{"compound": "Sr2PtAuIn4", "space_group": "Amm2", "system": "197Au Mössbauer spectrum", "method": "r²SCAN", "quadrupole splitting (Au) [mm/s]": 0.88, "field gradient Vzz (Au) [×10²¹ V/m²]": 7.35, "field gradient's asymmetry (Au)": 0.92}
{"compound": "monoclinic CsAg2AuTe2", "space_group": "C2/m, No. 12", "system": "197Au nuclear gamma resonance (NGR) spectrum", "method": "r²SCAN+rVV10", "quadrupole splitting (Au) [mm/s]": -2.46, "field gradient Vzz (Au) [×10²¹ V/m²]": -23.1, "field gradient's asymmetry (Au)": 0.16}
{"compound": "CsAuCl2", "space_group": "P63/mmc", "system": "197Au Mössbauer spectrum", "method": "r²SCAN+rVV10", "quadrupole splitting (Au) [mm/s]": -4.36, "field gradient Vzz (Au) [×10²¹ V/m²]": -41.1, "field gradient's asymmetry (Au)": 0.00}
{"compound": "monoclinic AuInGa3", "space_group": "P2_1/m, No. 11", "system": "197Au nuclear gamma resonance (NGR) spectrum", "method": "r²SCAN", "quadrupole splitting (Au) [mm/s]": 0.84, "field gradient Vzz (Au) [×10²¹ V/m²]": 7.94, "field gradient's asymmetry (Au)": 0.07}
{"compound": "Ca2Mg3Au2", "space_group": "C2/m", "system": "197Au Mössbauer spectrum", "method": "r²SCAN", "quadrupole splitting (Au) [mm/s]": 1.08, "field gradient Vzz (Au) [×10²¹ V/m²]": 9.69, "field gradient's asymmetry (Au)": 0.55}
{"compound": "Sc2Pt9Au", "space_group": "P4/mmm", "system": "197Au Mössbauer spectrum", "method": "r²SCAN", "quadrupole splitting (Au) [mm/s]": 0.36, "field gradient Vzz (Au) [×10²¹ V/m²]": 3.39, "field gradient's asymmetry (Au)": 0.00}
{"compound": "rhombohedral AgAuSn6", "space_group": "R-3, No. 148", "system": "197Au nuclear gamma resonance (NGR) spectrum", "method": "r²SCAN", "quadrupole splitting (Au) [mm/s]": 1.52, "field gradient Vzz (Au) [×10²¹ V/m²]": 14.3, "field gradient's asymmetry (Au)": 0.01}
{"compound": "monoclinic Ni3Au2Zn4", "space_group": "C2/m, No. 12", "system": "197Au nuclear gamma resonance (NGR) spectrum", "method": "r²SCAN", "quadrupole splitting (Au) [mm/s]": 1.38, "field gradient Vzz (Au) [×10²¹ V/m²]": 12.7, "field gradient's asymmetry (Au)": 0.42}
{"compound": "orthorhombic SrAuGa2Sn", "space_group": "Imm2, No. 44", "system": "197Au nuclear gamma resonance (NGR) spectrum", "method": "r²SCAN", "quadrupole splitting (Au) [mm/s]": -1.35, "field gradient Vzz (Au) [×10²¹ V/m²]": -11.9, "field gradient's asymmetry (Au)": 0.64}
{"compound": "FeIr", "space_group": "Pm-3m", "system": "193Ir Mössbauer spectrum", "method": "r²SCAN", "quadrupole splitting (Ir) [mm/s]": -0.01}
{"compound": "hexagonal Ca2TaIr3", "space_group": "P6_3/mmc, No. 194", "system": "193Ir nuclear gamma resonance (NGR) spectrum", "method": "r²SCAN", "quadrupole splitting (Ir) [mm/s]": 5.61, "field gradient Vzz (Ir) [×10²¹ V/m²]": 36.0, "field gradient's asymmetry (Ir)": 0.25}
{"compound": "tetragonal Sr2PdAuN", "space_group": "P4/mmm, No. 123", "system": "197Au nuclear gamma resonance (NGR) spectrum", "method": "r²SCAN", "quadrupole splitting (Au) [mm/s]": -0.85, "field gradient Vzz (Au) [×10²¹ V/m²]": -8.05, "field gradient's asymmetry (Au)": 0.00}
{"compound": "Tl2HgAuCl6", "space_group": "C2/m", "system": "197Au Mössbauer spectrum", "method": "r²SCAN+rVV10", "quadrupole splitting (Au) [mm/s]": 1.04, "field gradient Vzz (Au) [×10²¹ V/m²]": 9.77, "field gradient's asymmetry (Au)": 0.08}
{"compound": "orthorhombic SrAuIn2", "space_group": "Cmcm, No. 63", "system": "197Au nuclear gamma resonance (NGR) spectrum", "method": "r²SCAN", "quadrupole splitting (Au) [mm/s]": -0.71, "field gradient Vzz (Au) [×10²¹ V/m²]": -6.65, "field gradient's asymmetry (Au)": 0.11}
{"compound": "monoclinic Rb2KIrF6", "space_group": "C2/m, No. 12", "system": "193Ir nuclear gamma resonance (NGR) spectrum", "method": "r²SCAN", "quadrupole splitting (Ir) [mm/s]": 0.10, "field gradient Vzz (Ir) [×10²¹ V/m²]": 0.64, "field gradient's asymmetry (Ir)": 0.38}
{"compound": "orthorhombic Ti3Nb2Ir", "space_group": "Cmmm, No. 65", "system": "193Ir nuclear gamma resonance (NGR) spectrum", "method": "r²SCAN", "quadrupole splitting (Ir) [mm/s]": -0.73, "field gradient Vzz (Ir) [×10²¹ V/m²]": -4.71, "field gradient's asymmetry (Ir)": 0.10}
{"compound": "MgAu6Zn12", "space_group": "R-3", "system": "197Au Mössbauer spectrum", "method": "r²SCAN", "quadrupole splitting (Au) [mm/s]": 1.36, "field gradient Vzz (Au) [×10²¹ V/m²]": 12.1, "field gradient's asymmetry (Au)": 0.60}
{"compound": "trigonal FeGeIrO6", "space_group": "P-31c, No. 163", "system": "193Ir nuclear gamma resonance (NGR) spectrum", "method": "r²SCAN", "quadrupole splitting (Ir) [mm/s]": 1.05, "field gradient Vzz (Ir) [×10²¹ V/m²]": 6.79, "field gradient's asymmetry (Ir)": 0.00}
{"compound": "Mg2RuIrSn4", "space_group": "Amm2", "system": "193Ir Mössbauer spectrum", "method": "r²SCAN", "quadrupole splitting (Ir) [mm/s]": -1.26, "field gradient Vzz (Ir) [×10²¹ V/m²]": -8.15, "field gradient's asymmetry (Ir)": 0.19}
{"compound": "orthorhombic YAu2Ge", "space_group": "Cmcm, No. 63", "system": "197Au nuclear gamma resonance (NGR) spectrum", "method": "r²SCAN", "quadrupole splitting (Au) [mm/s]": 1.26, "field gradient Vzz (Au) [×10²¹ V/m²]": 10.5, "field gradient's asymmetry (Au)": 0.92}
{"compound": "rhombohedral BaSrAuI", "space_group": "R3m, No. 160", "system": "197Au nuclear gamma resonance (NGR) spectrum", "method": "r²SCAN+rVV10", "quadrupole splitting (Au) [mm/s]": 0.77, "field gradient Vzz (Au) [×10²¹ V/m²]": 7.22, "field gradient's asymmetry (Au)": 0.00}
{"compound": "tetragonal SrTaIr2Al", "space_group": "I-4m2, No. 119", "system": "193Ir nuclear gamma resonance (NGR) spectrum", "method": "r²SCAN", "quadrupole splitting (Ir) [mm/s]": -3.64, "field gradient Vzz (Ir) [×10²¹ V/m²]": -21.9, "field gradient's asymmetry (Ir)": 0.70}
{"compound": "Ta3Mo2Ir", "space_group": "P4/mmm", "system": "193Ir Mössbauer spectrum", "method": "r²SCAN", "quadrupole splitting (Ir) [mm/s]": -4.21, "field gradient Vzz (Ir) [×10²¹ V/m²]": -27.3, "field gradient's asymmetry (Ir)": 0.00}
{"compound": "monoclinic AuInS2", "space_group": "P2_1, No. 4", "system": "197Au nuclear gamma resonance (NGR) spectrum", "method": "r²SCAN+rVV10", "quadrupole splitting (Au) [mm/s]": -4.88, "field gradient Vzz (Au) [×10²¹ V/m²]": -45.0, "field gradient's asymmetry (Au)": 0.37}
{"compound": "tetragonal TaV2Au2", "space_group": "I4/mmm, No. 139", "system": "197Au nuclear gamma resonance (NGR) spectrum", "method": "r²SCAN", "quadrupole splitting (Au) [mm/s]": -1.17, "field gradient Vzz (Au) [×10²¹ V/m²]": -11.0, "field gradient's asymmetry (Au)": 0.06}
{"compound": "Hf3IrZn2", "space_group": "P-3m1", "system": "193Ir Mössbauer spectrum", "method": "r²SCAN", "quadrupole splitting (Ir) [mm/s]": 0.80, "field gradient Vzz (Ir) [×10²¹ V/m²]": 5.16, "field gradient's asymmetry (Ir)": 0.00}
{"compound": "orthorhombic LaIrSn2", "space_group": "Immm, No. 71", "system": "193Ir nuclear gamma resonance (NGR) spectrum", "method": "r²SCAN", "quadrupole splitting (Ir) [mm/s]": 2.57, "field gradient Vzz (Ir) [×10²¹ V/m²]": 14.5, "field gradient's asymmetry (Ir)": 0.97}
{"compound": "orthorhombic LiAuThTe3", "space_group": "Cmcm, No. 63", "system": "197Au nuclear gamma resonance (NGR) spectrum", "method": "r²SCAN+rVV10", "quadrupole splitting (Au) [mm/s]": 0.09, "field gradient Vzz (Au) [×10²¹ V/m²]": 0.89, "field gradient's asymmetry (Au)": 0.15}
{"compound": "triclinic Rh3IrCu", "space_group": "P-1, No. 2", "system": "193Ir nuclear gamma resonance (NGR) spectrum", "method": "r²SCAN", "quadrupole splitting (Ir) [mm/s]": 1.07, "field gradient Vzz (Ir) [×10²¹ V/m²]": 6.81, "field gradient's asymmetry (Ir)": 0.32}
{"compound": "orthorhombic SmIrSb", "space_group": "Pnma, No. 62", "system": "193Ir nuclear gamma resonance (NGR) spectrum", "method": "r²SCAN", "quadrupole splitting (Ir) [mm/s]": 1.55, "field gradient Vzz (Ir) [×10²¹ V/m²]": 9.63, "field gradient's asymmetry (Ir)": 0.53}
{"compound": "hexagonal RhAuZn", "space_group": "P6_3/mmc, No. 194", "system": "197Au nuclear gamma resonance (NGR) spectrum", "method": "r²SCAN", "quadrupole splitting (Au) [mm/s]": -0.38, "field gradient Vzz (Au) [×10²¹ V/m²]": -3.61, "field gradient's asymmetry (Au)": 0.00}
{"compound": "Rh2IrAu", "space_group": "P4/mmm", "system": "193Ir Mössbauer spectrum", "method": "r²SCAN", "quadrupole splitting (Ir) [mm/s]": -0.93, "field gradient Vzz (Ir) [×10²¹ V/m²]": -6.00, "field gradient's asymmetry (Ir)": 0.00}